First-principles data

formula  case  method  remark  Gibbs free energy of the fourth transition state (Si-O bond cleavage) relative to the separated reactants at 25 °C [kJ/mol]  Gibbs free energy of the product complex relative to the separated reactants at 25 °C [kJ/mol]
the aqueous cleavage of the Si-O bond of SiF3-OSi(OH)3 (a cluster model of SiO2) by water (helped by acetic acid)  3 further explicit waters, etchant at 1 mol/L, associative path  ωB97M-V/SMD//B3LYP-D4  this method missed its lab check  33.8  22.1